Task: estimate the r2SCAN result for BaAu2 (I41/amd).
Answer: absorption cross section per unit volume of a small sphere in water from 400 to 700 nm 26 μm²/μm³ and absorption cross section per unit volume of a small sphere in water from 700 to 1350 nm 7.2 μm²/μm³